DFT-r2SCAN run on Pt (Fm-3m), in shear on (001) along [110], other stresses relaxed (remark: a lower, probably false magnetic state was set aside; past the first instability in r2SCAN) finished: separation of the neighboring platinum atoms pulled apart most when sheared to 7% strain = 2.872 Å, separation of the neighboring platinum atoms pulled apart most when sheared to 10.5% strain = 2.923 Å, separation of the neighboring platinum atoms pulled apart most when sheared to 11.4% strain = 2.936 Å, separation of the neighboring platinum atoms pulled apart most when sheared to 12.2% strain = 2.949 Å, separation of the neighboring platinum atoms pulled apart most when sheared to 14% strain = 2.976 Å, separation of the neighboring platinum atoms pulled apart most when sheared to 15.8% strain = 3.003 Å